First-principles data

At the r2SCAN+rVV10 level, a free-standing (110) film of 5 cation layers cut from rock salt (Fm-3m) GaN (bare) (remark: not checked against measurements; unsure, as the film's gap is nearly or fully closed in r2SCAN+rVV10; it may have no barrier to the lower form; only metastable) shows a surface energy γ (mean of both faces) of 2.47 J/m², an energy relative to bulk wurtzite (P63mc) of 1642.3 meV per cation, an energy relative to the most stable structure found for this film of 283 meV per cation and a vacuum-level difference ΔE_vac between the two sides (absolute value) of 0.01 eV.
According to transition-state theory on HSE06-D3(BJ)//r2SCAN+rVV10, the reaction HfCl4 → HfCl3* + Cl* at a full inhibitor layer of (dimethylamino)trimethylsilane (bound by SiMe3(NMe2) + H* → SiC3H9* + C2H7N; 2.5 per nm²) on a-HfO2 slab with 6.7 surface OH per nm² (10 Pa gas pressure, 1.19 nm² cell) (remark: not checked against measurements; a higher saddle may lie on the way; from a constrained structure, not a true saddle; one patch of a glass that a learned potential made; the product can fall back, so it assumes a further step that takes 1 s; with estimated vibrations) has a log10 of the net turnover frequency in s⁻¹ at 150 °C, neglecting competing reactions of 2.7, a log10 of the net turnover frequency in s⁻¹ at 250 °C, neglecting competing reactions of 1.9 and a log10 of the net turnover frequency in s⁻¹ at 350 °C, neglecting competing reactions of -0.4.
At the PBEsol ΔSCF on r2SCAN+rVV10 geometries level, an N atom (in C6H14N; bonded to 2 C, and to 2 Mo of the surface) of the adsorbed product of the step SiH3(NiPr2) → SiH3* + NiPr2* on clean (110) surface of molybdenum (surface coverage 0.89 nm⁻²) (remark: its lab check passed, but had no case like this; the product may have lower forms) shows a N 1s core-level binding energy relative to EF (calibrated against one experimental peak) of 398.35 eV.
At the r2SCAN level, an O atom (neighbours Ga at 1.85 Å (which has 4 O), In at 2.11 Å (4 O), In at 2.12 Å (5 O); 3.86 Å from the defect) at an O vacancy holding one H (charge +1; as H on metal; the missing O was bonded to 2 In and 1 Ga; nearest metals In at 2.0 Å, In at 2.2 Å, Ga at 2.9 Å, Ga at 3.1 Å and Zn at 3.2 Å) in low-density non-crystalline InGaZnO4 (mass density 5.53 g/cm³) (remark: not checked against measurements; a learned potential made the glass; without the cell's charged background, about 0.2 eV higher per unit of positive charge; with the core hole its sign may differ) shows an initial-state O 1s core-level shift (CLS) from the mean O binding energy in the defect-free film of 0.12 eV and an O 1s binding energy shift in the initial-state approximation, relative to the same atom without the defect of -0.50 eV.
According to LAK + Boltzmann transport with a constant mean free path, Nb5Ge3B (P6_3/mcm) (relaxed using the r2SCAN functional) (remark: not checked against measurements) has a three-axis average of the transverse orbital MR at a field-mean free path product of 100 T nm of 4.4 %, a three-axis average of the transverse orbital MR at a field-mean free path product of 1000 T nm of 86 %, a longitudinal orbital MR ratio [ρ(B) − ρ(0)]/ρ(0) at Bℓ = 100 T nm, three-axis mean of 2.2 % and a longitudinal orbital MR ratio [ρ(B) − ρ(0)]/ρ(0) at Bℓ = 1000 T nm, three-axis mean of 29 %.
At the r2SCAN level, an O atom (bonded to 4 In; 3.58 Å from the defect) at an O vacancy (charge +2; the missing O was bonded to 4 In; nearest metals In at 2.0 Å, In at 2.4 Å, In at 2.5 Å, In at 2.7 Å and In at 3.2 Å) in In2O3 in the amorphous phase (remark: not checked against measurements; a learned potential made the glass; includes a lasting rearrangement of the glass; without the cell's charged background, about 0.2 eV higher per unit of positive charge; with the core hole its sign may differ) shows an initial-state O 1s core-level shift (CLS) from the mean O binding energy in the defect-free film of 0.38 eV and an O 1s binding energy shift in the initial-state approximation, relative to the same atom without the defect of -0.02 eV.
According to PBEsol on rescaled r2SCAN geometries, NiAl (Pm-3m) (remark: not checked against measurements) has an area-normalised bulk conductance in the ballistic limit ([011] direction, 300 K) of 1.03 ×10¹⁵ S/m².
At the r2SCAN+rVV10 level, methoxo(methyl)bis(methylcyclopentadienyl)hafnium adsorbed on a full inhibitor layer of acetic acid (bound by AcOH → C2H3O2* + ½ H2; 7.4 per nm²), less one molecule per cell, on bare tungsten(110) (1.48 nm² periodic slab model) shows a shortest H···H distance between the molecule and an inhibitor of 2.21 Å, a vertical position of the precursor's Hf atom relative to the topmost non-hydrogen atom of the unperturbed layer, positive above of 4.2 Å and a total Bader charge of the adsorbed molecule of 0.00 e.
According to RPBE//rev-vdW-DF2, N2* → 2 N* on NH-precovered Rh(111) (7.9 NH/nm²) (periodic surface cell of 1.01 square nanometres) (remark: the layer rearranges into a higher form than its reference, and a lower one may exist) has an activation energy of the reverse reaction from the separately adsorbed products of 1.66 eV, an ETS − E(gas-phase reactant) of 4.26 eV and a difference in gas-referenced transition-state energy between the covered and clean surfaces (covered − clean) of 1.88 eV.
According to r2SCAN+rVV10, pseudomorphic Re on Cu(111) (2 monolayers) has a work function (WF) of 5.25 eV, a minimum first-layer–substrate Cu distance of 2.71 Å, a mean Bader charge per first-layer atom of 0.05 e, an abs(ms) per atom in the topmost layer, Hirshfeld partitioning of 0.00 μB and a d-band center of the topmost atomic layer (EF = 0) of -1.19 eV.
At the RPBE on r2SCAN+rVV10 geometries level, isolated Pd atom on defective free-standing ML InSe (one V_Se, upper face) (remark: not checked against measurements) shows a ΔE‡ for passage through the sheet from the most stable site of 2.18 eV.
According to r2SCAN+rVV10, GeI4(ads) on clean Cu(111) (coverage 1.14 per nm², reacted: split into GeI (on Cu) and 3 × I (on Cu), 3 Ge-I bonds opened) has a shortest I-Cu bond length between adsorbate and surface of 2.62 Å and a shortest Ge-Cu bond length between adsorbate and surface of 2.37 Å.